Calculated properties

crystal  space group  system  functional  remark  result
triclinic C₁₇H₂₂O₅S  P1, No. 1  at 6 GPa  rVV10  doubtful  electron effective mass m* 9.15 m0
beta2-Na₂UF₆  -  -  r2SCAN  -  max. atomic spin moment m_s 1.688 μ_B
hexagonal Y₃MnAl₃Si₂  P6̄2m, No. 189  -  AM05  -  total magnetic moment per atom 0.22 μB per atom
TaPd12  Im-3  -  PET-OMat-S (machine-learned potential)  -  lowest q = 0 optical phonon frequency ν_opt (minus sign if imaginary) 68.51 cm⁻¹
cubic Pb₂CrWO₆  Fm3̄m, No. 225  -  PBEsol  -  E_f -1.73 eV per atom
rhombohedral Ca₄Au₄Si₃Ge  R3, No. 146  -  HSE06  -  E_f -0.56 eV per atom
BaSr2Cu4  Immm  on the lattice of BaSr2Ag4  r2SCAN  -  average nearest-neighbor distance ⟨d_NN⟩ 2.879 Å; average distance from the Cu site to its first coordination shell 2.637 Å
tetragonal Nb₈Al  I4/mmm, No. 139  on the lattice of Nb8In  r2SCAN  -  DOS within ~0.2 eV of E_F 1.075 states/eV per atom; arithmetic mean of the Voigt and Reuss shear moduli 19.32 GPa; Hill Young's modulus E_H 55.49 GPa; second-order elastic constant C11 166.7 GPa; second-order elastic constant C12 154.2 GPa; second-order elastic constant C13 116.7 GPa